Calculated properties

We ran vdW-DF3-opt1 on CuNiZr$_{2}$ (P2$_{1}$/m) and found that its N(E) within ~0.2 eV of E$_{F}$ is 0.866 states/eV per atom. When Ga$_{4}$CoRh$_{3}$ (110) (P4/mmm) (d$_{slab}$ = 6.3 Å) is calculated with GGA-PBEsol, the N(E) within ~0.2 eV of E$_{F}$ is 0.599 states/eV per atom, the spin polarization around the Fermi energy is -10.70 % and the maximum local spin moment is 0.310 μ_B. When the (100) surface of NbNiSi (P4/nmm) (7.1 Å film) is calculated with GGA-PBEsol, the N(E) within ~0.2 eV of E$_{F}$ is 0.959 states/eV per atom. We ran r2SCAN-L on HfTi4C5 (I4/m) and found that its N(E) within ~0.2 eV of E$_{F}$ is 0.135 states/eV per atom. We ran r²SCAN on NbCoGe$_{2}$ (100) (P4/nmm) (d$_{slab}$ = 3.7 Å) and found that its N(E) within ~0.2 eV of E$_{F}$ is 0.735 states/eV per atom. When Nb$_{2}$ZrC$_{2}$ (100) (Immm) (d$_{slab}$ = 8.1 Å) is calculated with r²SCAN, the N(E) within ~0.2 eV of E$_{F}$ is 0.558 states/eV per atom. We ran r²SCAN on In$_{3}$YMg$_{2}$ (100) (Cmmm) (d$_{slab}$ = 9.0 Å) and found that its N(E) within ~0.2 eV of E$_{F}$ is 0.575 states/eV per atom. When Al$_{3}$Pt$_{4}$Sc (11$\bar{2}$0) (R$\bar{3}$m) (d$_{slab}$ = 10.7 Å) is calculated with GGA-PBEsol, the N(E) within ~0.2 eV of E$_{F}$ is 0.377 states/eV per atom.